According to rev-vdW-DF2, the reaction Al(C2H5)(EtCp)* → Al(C2H5)* + (EtCp)* on Al-terminated Ni2Al3(10-11) (remark: this method missed its lab check; an adsorbate's ring lies on the surface, and has nearly left its metal; the saddle has no imaginary mode on a rigid slab; the barrier may be too low, as DFT didn't follow the whole path) has an intrinsic activation energy of the surface step, from the adsorbed reactant of 0.01 eV.